Simulation summary

compound	method	bulk modulus [GPa]	experiment
gallium(III) antimonide	r²SCAN+rVV10, Reuss's bound at 300 K	54	bulk modulus 56.5 GPa